When Ge_{Mg} in rock-salt MgO (uncharged defects, concentration 1×10^20 cm^-3) is calculated with HSE06 (partly with r2SCAN force constants) + T-matrix and Boltzmann transport (remark: the same calculation in r2SCAN missed its lab check), the lattice thermal conductivity at 200 K is 61.2 W/(m K), the lattice thermal conductivity at 400 K is 32.1 W/(m K) and the lattice thermal conductivity at 600 K is 21.2 W/(m K).

When the reaction 1/2 Cl2(g) → Cl(surface) on molybdenum (110) surface with a half-monolayer (2×1) oxygen overlayer in threefold hollow sites, after adsorption of 7.2 chlorine atoms per square nanometer (simulation cell with a 1.12 nm² cross-section parallel to the surface) is calculated with RPBE//r2SCAN+rVV10 (remark: r2SCAN+rVV10 missed its lab check; a rebuilt layer, which a real surface needn't reach), the mean reaction energy (from zero up to this coverage) is -1.27 eV and the mean reaction energy (from 3.6 per nm² up to this coverage) is -0.64 eV.